{"compound": "LaAuIn", "space_group": "P-62m", "method": "r²SCAN", "electron-phonon resistivity at 300 K [μΩ cm]": 46.0}